Computed values

[r2SCAN meta-GGA] Ti4Fe2Ir4Pd2ZnGa3 in Fmm2: net spin moment = 0.1 μ_B/atom
[r2SCAN+rVV10] Sr2La4Sn3O2 in I4/mmm, (101) surface, 9.7 Å film: surface formation energy = 0.9 J/m2
[r2SCAN+D3(BJ)] orthorhombic SiTe in Cmc21, two-dimensional (2D) nanosheet, layer count 1: computed band gap = 0.8 eV; vs expt.: bulk SiTe (amorphous): optical gap = 1.24 eV (mobility edge to mobility edge transition, pump-probe reflectivity)
[DFT-LDA] rhombohedral CoSe in R3m: DOS within ~0.4 eV of E_F = 0.924 states/eV per atom
[HISS] TaSb in P213: DOS within ~0.4 eV of E_F = 0.476 states/eV per atom
[r2SCAN meta-GGA] tetragonal Al3P2As in P-4m2, neutral Al vacancy defect (VAl) (site 2 of 4), supercell size: 48 atoms (remark: doubtful: the cell, or its vacuum, may be too small for this result): mean outward relaxation of the nearest neighbours around the defect = 0.406 Å, maximum host-atom displacement Δr_max = 0.862 Å
[r2SCAN meta-GGA] Ir2Co3Ag in P3m1, (11-20) surface, 4.0 Å film: work function Φ = 4.5 eV
[r2SCAN meta-GGA] monoclinic Na2CdSiSe2S2 in C2: ΔH_f = -1.0 eV per atom
[SevenNet-0 (machine-learned potential)] orthorhombic MgZnSnO4 in Imma, neutral Mg-on-Sn antisite (MgSn), 28-atom supercell, referenced to the pure elements: formation energy = 1.0 eV
[r2SCAN meta-GGA] monoclinic MgBeSe2(010) surface in Cm, 9.6-Å-thick slab: EA = 3.0 eV
[r2SCAN meta-GGA] monoclinic NbVCo2Ge2 in Pm: lattice parameter a = 7.884 Å, lattice parameter b = 3.943 Å, length of lattice vector c = 11.82 Å
[OFR2] tetragonal Sr2Rh4InAs3 in P-4m2, neutral Rh vacancy defect (VRh) (site 1 of 3), supercell size: 30 atoms: DOS within ~0.4 eV of E_F = 0.573 states/eV per atom
[HSE06 hybrid DFT] Cr3Si-type Mo3Al, Li incorporated on the Mo sublattice (LiMo), 1 of 24 replaced: DOS within ~0.4 eV of E_F = 0.387 states/eV per atom
[r2SCAN meta-GGA] orthorhombic CaZnO2(001) surface in Pnma, 5.3-Å-thick slab: EA = 2.9 eV
[PBEsol+U] MnS2, Fe incorporated on the Mn sublattice (FeMn) in a sheet, 25% Fe-doped: M_tot per cell = 13 μ_B, highest spin moment of any atom = 3.667 μ_B
[rev-vdW-DF2] rhombohedral SrBi2O4 in R-3m, two-dimensional (2D) nanosheet, layer count 1: m_h* (harmonic average over directions) = 1.026 m_e
[DFT (PBEsol)] AgCuS in Pnma, (100) surface, 11.9 Å film: EA = 3.2 eV
[r2SCAN meta-GGA] Zr2TiGeO8 in Cmm2, neutral Zr vacancy (site 2 of 2), 24-atom cell: M_tot per cell = 4 μ_B, highest spin moment of any atom = 0.909 μ_B
[vdW-DF3-opt2] Ge3Si in Pmm2, (010) surface, 19.5 Å film, hydrogen-capped: valence band maximum below the vacuum level = 4.4 eV
[DFT (PBEsol)] MgPd3O6 in Cmmm, Ir substituting for Pd (6-fold site), 1 in 12: M_tot per cell = 0.999 μ_B, highest spin moment of any atom = 0.415 μ_B
[r2SCAN meta-GGA] orthorhombic Ag3AsS4 in Pmn21, vanadium incorporated on the Ag sublattice (site 2 of 2), 1 of 12 replaced: lattice parameter a = 7.762 Å, lattice parameter b = 6.986 Å, length of lattice vector c = 6.692 Å, ⟨d_NN⟩ (dopant site, 4-fold coordination) = 2.187 Å, volumetric strain based on volume per atom = 0.117 %
[r2SCAN meta-GGA] bixbyite Y2O3, vanadium incorporated on the Y sublattice (site 1 of 2), 1 of 16 replaced: M_tot per cell = 2 μ_B, highest spin moment of any atom = 1.712 μ_B
[HSE06 hybrid DFT] triclinic CdSnSe2 in P-1, neutral Sn vacancy defect (VSn) (site 1 of 2), 24-atom supercell, referenced to the pure elements (remark: doubtful: it includes the strain energy of another functional's geometry): formation energy = 0.5 eV
[DFT (PBEsol)] Cs2MnCl6 in Fm-3m, (110) surface, 10.7 Å film: valence band maximum below the vacuum level = 6.7 eV
[DFT-LDA] rhombohedral Nb3V3CoRh in R3: DOS within ~0.4 eV of E_F = 1.103 states/eV per atom
[vdW-DF3-opt2] cubic Zr4BN3 in Pm-3m: DOS within ~0.4 eV of E_F = 0.303 states/eV per atom
[r2SCAN meta-GGA] orthorhombic HfTiAg2 in Cmm2: computed band gap = 0.0 eV
[r2SCAN meta-GGA] triclinic Cs2H2SSe in P-1: strong-absorption onset (α = 10 μm⁻¹) = 4.184 eV, reflectance at 589 nm = 8.105 %, n at 589 nm = 1.796, optical extinction coefficient at a wavelength of 589 nm = 0.000, n at 193 nm = 1.831, optical extinction coefficient at a wavelength of 193 nm = 0.537
[HSE06 hybrid DFT] tetragonal La2ScAg(110) surface in P4mm, 20.1-Å-thick slab: work function Φ = 2.9 eV
[DFT (PBEsol)] monoclinic YSn in P21/m: bulk modulus B_0 = 72 GPa
[r2SCAN meta-GGA] orthorhombic ZnSnO3 in Pnma: electron effective mass m* = 0.21 m_e
[r2SCAN meta-GGA] monoclinic CdZn3S3Se(010) surface in Cm, 9.8-Å-thick slab: valence band maximum below the vacuum level = 6.3 eV